[r2SCAN+rVV10] clean Mo(110) surface, surface Mo atom (bonded to 10 Mo, and to 2 C and Mg of the adsorbate; 0.1 Å above the adsorbate-free surface's top heavy atom; one of 2 alike) beside intact adsorbed MgCp2, at a coverage of 0.89/nm² (remark: partly dissociated, with a bond stretched by over 18%): lower end of the Mo–Mo bond-length range = 2.68 Å, longest Mo–Mo bond length = 3.25 Å, d_min(Mo_surf–C_ads) = 2.44 Å, d_max(Mo–C_ads) = 2.55 Å, r(Mo_surf–Mg_ads) = 2.97 Å